Task: estimate the transition-state theory on r²SCAN+rVV10 result for the reaction O-H* + Ru(PhEt)(Et-chd) → O-Ru(PhEt)(Et-chd·H)* (Ru(PhEt)(Et-chd) = (1-ethyl-1,4-cyclohexadiene)(ethylbenzene)ruthenium) at a full inhibitor layer of (dimethylamino)trimethylsilane (bound by SiMe3(NMe2) + H* → SiC3H9* + C2H7N; 0.7 per nm²) on SiOCH model surface of methylated a-SiO2 (2.8 Si-CH3/nm², 1.4 OH/nm²) (1.45 nm² supercell, gas pressure 10 Pa) (remark: not checked against measurements; a spectator ligand has slipped on or left its metal; crowded by its periodic images; one patch of a glass that a learned potential made; the product can fall back, so it assumes a further step that takes 1 s; the slab may have a lower form; with estimated vibrations).
Answer: log10 of the net turnover frequency in s⁻¹ at 150 °C, neglecting competing reactions -19.6, log10 of the net turnover frequency in s⁻¹ at 250 °C, neglecting competing reactions -16.6 and log10 of the net turnover frequency in s⁻¹ at 350 °C, neglecting competing reactions -16.2

Task: estimate the rev-vdW-DF2//r²SCAN+rVV10 result for the reaction Al(NMe2)* + F* + HNMe2(g) → Al(NMe2)2* + HF(g) at a top Al atom (originally bonded to 2 O and 2 F) on a-Al2O3 with 7.2 F/nm² (cell area 1.11 nm²) (remark: not checked against measurements; a state may be metastable; one patch of a glass that a learned potential made; the surface is metastable, as it has a lower form).
Answer: energy change on ligand uptake 1.06 eV

Task: estimate the r2SCAN result for F on C's site next to a vacancy of C in 4H-SiC (space group P63mc) (in its lowest form at each charge) (remark: not checked against measurements).
Answer: trace of the relaxation volume tensor for q = -1, EF at the VBM 4.3 Å3, relaxation volume in charge state -1 with the Fermi level at the conduction band minimum 4.0 Å3, slope of defect formation energy vs. (001) biaxial tensile strain, charge state -1, Fermi level at VBM -75 meV/%, lowest slope of formation energy vs. tensile strain among defect orientations, uniaxial stress along [100], charge -1, Fermi level at the valence band maximum -107 meV/% and max. dE_f/dε over orientations (uniaxial stress ∥ [100], tensile ε > 0, q = -1, EF = E_VBM) 17 meV/%

Q: What does HISS + transition-state theory with r²SCAN prefactors give for O-vacancy defect in an a-In-Zn-O film composition of In:Zn = 1:1 (atomic) (model 4 (162 atoms/cell)) (remark: a learned potential made the glass; not checked against measurements; the highest saddle's energy is only estimated)?
A: The log10 defect diffusivity (cm²/s), 400 °C, EF at conduction band minimum, trapping at q = 0 is -13.5.

Q: What does rev-vdW-DF2//r²SCAN+rVV10 give for the reaction P2(g) → P2* (adsorption of a growth species) on GaAs (001) (clean, c(4x4) beta reconstruction) (surface supercell of 1.28 nm²) (remark: not checked against measurements; a bond of the slab itself opens; includes a rearrangement of the surface)?
A: The ΔE_ads (negative when energetically favorable) is -0.70 eV.

Q: What does ωB97M-V//ωB97X-D3(BJ) give for the PF3⁺ + Ni(PF3)3 + 2e⁻ fragmentation channel of gas-phase Ni(PF3)4 under electron impact (remark: not checked against measurements)?
A: The thermochemical onset at 0 K is 12.85 eV.

Task: estimate the optB88-vdW//rev-vdW-DF2 result for the reaction CH3NC(CH3)NCH* → CH2NC(CH3)NCH* + H* on Al/Co-terminated CoAl(110) (remark: not checked against measurements).
Answer: energy change of the surface reaction, each species adsorbed on its own -0.03 eV

Task: estimate the rev-vdW-DF2 result for solid Cu2(iPr-guan)2 (molecules packed in space group C2221, Z(primitive) = 2) (remark: this method missed its lab check on differences between like compounds; melting and decomposition are ignored; this method overstates metal-organics' vapor pressures, on average over tenfold; this functional's sublimation energies depend on the pseudopotentials).
Answer: log10 of the vapor pressure in Pa at 25 °C -4.3, log10 of the vapor pressure in Pa at 100 °C 0.1, log10 of the vapor pressure in Pa at 150 °C 2.1, log10 of the vapor pressure in Pa at 200 °C 3.7 and sublimation point at 1 Torr 424 K

Q: What does r²SCAN+rVV10 give for the reaction Si-C + NH3 → Si-NH2 + H-C of one molecule with one Si-C bond in amorphous SiCN:H dielectric whose H atomic fraction is 39% (represented by Si36N22C28H54) (one representative site, d(Si–C) = 1.85 Å, attacked Si bound to 1 N + 3 C, leaving C to 1 H + 3 Si, ∠Si–C–X = 104°, 111°, 116°) (remark: not checked against measurements; the glass is a bond-switching model)?
A: The E(pre-reaction complex) − E(empty glass) − E(free molecule) is -0.38 eV.

Q: What does r²SCAN+rVV10 give for a wurtzite AlN(0001) thin-film capacitor with its top and bottom Pt(111) electrodes shorted together (film: 10 cation layers, single domain, electrodes: FCC Pt strained to film, interfaces: abrupt, layer numbering: ascending in the direction of P) (remark: not checked against measurements; an electrode reconstructed)?
A: The LDOS at EF (cation plane 7) is 8.8e-05 per eV per cation, the LDOS at EF (cation plane 8) is 0.00052 per eV per cation, the LDOS at EF (cation plane 9) is 0.0046 per eV per cation and the LDOS at EF (cation plane 10) is 0.0084 per eV per cation.

Task: estimate the HSE06 on r²SCAN geometries result for a Ga atom (neighbours O at 1.91, 1.91, 1.95, 2.00 and 2.08 Å; nearest metal Zn at 2.89 Å; 4.31 Å from the defect) at an O vacancy (charge +1; the missing O was bonded to 2 Ga and 1 Zn; nearest metals Ga at 1.7 Å, Ga at 1.8 Å, Zn at 2.2 Å, Zn at 3.0 Å and Ga at 3.0 Å) in a-GaZnO (Ga:Zn = 2:1) (remark: a learned potential made the glass; this form is never the stable one in HSE06).
Answer: spin-up minus spin-down s-electron count in the atomic PAW sphere 0.005 electrons, α minus β p-electron population in the atom's PAW sphere 0.004 electrons and d-projected spin population within the atomic PAW sphere 0.001 electrons

Q: What does r²SCAN+rVV10 give for the reaction As (adatom) + Si (top layer) → As (top layer) + Si (adatom) (incorporation of an adatom) on clean Si(001)-2×1 (2.36 nm² cell)?
A: The mean adatom–host bond distance for arsenic is 2.40 Å and the average As–host bond length for As in the top layer is 2.42 Å.

Task: estimate the PBEsol (partly with r²SCAN force constants) + T-matrix and Boltzmann transport result for H on C's site in C (space group Fd-3m) (neutral, 1 unpaired electron, H relaxed off the site, 1e20 defects/cm³) (remark: the same calculation in r2SCAN missed its lab check; leaves out scattering by the defect's spin or reorientation; from a small supercell, whose images affect the defect strongly).
Answer: κL at 200 K 932 W m-1 K-1, κL at 400 K 444 W m-1 K-1 and κL at 600 K 386 W m-1 K-1

Task: estimate the scalar-relativistic r²SCAN result for a pair of neutral Sn and Lu atoms in vacuum (lowest electronic state found, classical scattering, repulsive part of the potential, vs. center-of-mass energy) (remark: not checked against measurements).
Answer: diffusion cross section at 100 eV 5.49 Å², diffusion cross section at 300 eV 3.51 Å², diffusion cross section at 1000 eV 2.01 Å² and diffusion cross section at 3000 eV 1.13 Å²

Task: estimate the RPBE//rev-vdW-DF2 result for cyclo[C(CHCH3)CHCHCHCH](ads) + O(ads) → cyclo[C(CHCH2)CHCHCHCH](ads) + OH(ads) on Ru(0001).
Answer: activation barrier from reactants adsorbed at infinite separation 1.60 eV

Task: estimate the RPBE + Boltzmann transport result for beta-LiPb (space group Pm-3m, No. 221) (remark: the same calculation in r2SCAN missed its lab check; the phonons aren't converged; the lattice has imaginary phonons at 295 K in one or more functionals).
Answer: phonon contribution to the electrical resistivity at 295 K 15.3 μΩ-cm, phonon contribution to the electrical resistivity at 373 K 19.3 μΩ-cm and phonon contribution to the electrical resistivity at 673 K 34.6 μΩ-cm